First-principles data

According to GGA-PBEsol, the (001) facet of tetragonal ScAlGe (I4/mmm) (13.7 Å film) has a theoretical band gap of 0.00 eV.
At the HSE06 hybrid DFT level, tetragonal LaAuAgGe2 (I-4m2) shows a theoretical band gap of 0.00 eV.
According to HSE06 hybrid DFT, the (010) surface of TiIn2 (Cmmm) (13.1 Å film) has a theoretical band gap of 0.00 eV.
At the r2SCAN meta-GGA level, the (11-20) facet of rhombohedral AgSnBi (R-3m) (9.0 Å film) shows a theoretical band gap of 0.00 eV.
At the HISS+SOC level, the (111) surface of K2IrBr6 (Fm-3m) (11.7 Å film) shows a theoretical band gap of 0.00 eV.
At the DFT-LDA level, rhombohedral ordered In0.5Ga0.5AlS3 (R3) shows a theoretical band gap of 1.60 eV.
According to HSEsol, the (100) surface of Ba3SiCl2 (Immm) (9.4 Å film) has a theoretical band gap of 0.31 eV.
At the HISS level, the (010) facet of monoclinic TaAs2 (C2/m) (8.4 Å film) shows a theoretical band gap of 0.00 eV.